First-principles data

Within r2SCAN meta-GGA, F substituting for O next to P substituting for Si (FO–PSi) in α-quartz SiO₂ (charge 0, atom: O with 1 P at 1.60 Å and 1 Si at 1.61 Å, 1.5 Å from the defect) is found to have a Bader charge of O (ground state) of -1.57 e and a change in the Bader charge of O (from the perfect crystal) of 0.05 e.